Formula & System & Functional & Remark & ΔE of ligand uptake [eV] \\
\hline
β-ZrF4(100) with one added ZrF4 unit & reaction Zr* + F* + HBr(g) → ZrBr* + HF(g) at the added Zr atom (originally bonded to 6 F), 1.54 nm² cell & r2SCAN+rVV10 & not checked against measurements & 0.27 \\
(001) SnF4 surface & reaction SnBr* + F* + SiBr4(g) → SnBr2* + SiFBr3(g) at a top Sn atom (originally bonded to 6 F), cell area 1.65 nm² & HSE06-D3(BJ)//r2SCAN+rVV10 & not checked against measurements; a state may be metastable & 0.01 \\
CuCl2(001) & reaction Cu(CH3COO)* + Cl* + CH3COOH(g) → Cu(CH3COO)2* + HCl(g) at a top Cu atom (originally bonded to 4 Cl), 1.67 nm² cell & RPBE//r2SCAN+rVV10 & not checked against measurements; a lower magnetic state may exist; its electronic state is in doubt & 1.02 \\
fluorine-terminated m-ZrO2(-111) with a F surface density of 18.0 nm⁻² & reaction Zr(CH3COO)* + F* + CH3COOH(g) → Zr(CH3COO)2* + HF(g) at a top Zr atom (originally bonded to 6 F; already out on the surface, 6.4 Å from its lattice site), rebuilt surface geometry, in-plane cell area 1.33 nm² & HSE06-D3(BJ)//r2SCAN+rVV10 & not checked against measurements; the surface has many rebuilt forms, and lower ones may exist; the surface is metastable, as it has a lower form & -0.37 \\
a-HfOF2 & reaction Hf* + NH3(g) → Hf(NH3)* at a top Hf atom (originally bonded to 6 F), cell area 1.39 nm² & rev-vdW-DF2//r2SCAN+rVV10 & not checked against measurements; a state may be metastable; one site of one small amorphous model & -1.28 \\
clean Y2O3(111) surface of the bixbyite phase & reaction YCl3* + pyridine(g) → YCl3(py)* (py = pyridine) at a top Y atom (originally bonded to 5 O), cell area 1.94 nm² & RPBE//r2SCAN+rVV10 & not checked against measurements; a state may be metastable & -0.12 \\